Calculated properties

bare, unpassivated (110) RuO2, surface O atom (bonded to 3 Ru; 1.2 Å below the surface's top heavy atom; one of 12 alike) by r2SCAN+rVV10 => shortest O–Ru bond 1.95 Å, length of the longest oxygen–ruthenium bond 1.97 Å